compound  symmetry  case  theory  remark  result
gaseous InCl2(NCMe)  -  name: (acetonitrile)dichloroindium  ωB97M-V//ωB97X-D3(BJ)  not checked against measurements  adiabatic ionization energy (AIE) 6.63 eV
IGZO  P2/m  oxygen–zinc divacancy (VO–VZn), ordered-cation model, O site with local environment Ga×2, Zn×2, mean 1.99 Å, N↑ − N↓ equivalent to 1 μB at q = +1 and 0 μB at q = 0  HSE06 + one-dimensional multiphonon theory  one charge is never the lowest (negative U); the carrier changes its orbital on the way; from an extrapolated curve; near or past the s-wave limit, so it only shows fast capture; such values missed their lab check badly, and real capture can be far faster  hole-capture cross section of the 0 charge state at 300 K, direct multiphonon process 2.5e-14 cm²; hole-capture cross section of the 0 charge state at 150 K, direct multiphonon process 3.6e-14 cm²; hole-capture cross section of the 0 charge state at 450 K, direct multiphonon process 2e-14 cm²; nonradiative hole capture coefficient at 300 K, direct multiphonon emission, for a centre initially in charge state 0 2.1e-07 cm³/s; apparent activation energy E_σ for hole capture at charge 0, from the cross-section near 300 K -0.01 eV
TaC  Fm-3m  B migration by the interstitial mechanism  RPBE on rescaled r2SCAN geometries  not checked against measurements  migration barrier for 3D diffusion without ZPE correction 1.31 eV; migration energy E_m for three-dimensional diffusion including r2SCAN ZPE 1.30 eV
baddeleyite-type hafnia  -  Cu-on-Hf substitution (CuHf), charge -2, spin 1/2, about C1 symmetry, nucleus: O with 4 Hf at 2.12 to 2.25 Å, 4.4 Å from the atom with the most spin  HSE06  -  principal component of A(¹⁷O) with the smallest absolute value -1.45 MHz; ¹⁷O principal hyperfine coupling constant (middle by magnitude) -1.47 MHz; principal component of A(¹⁷O) with the largest absolute value -4.08 MHz; core contribution to the ¹⁷O Fermi contact term 0.60 MHz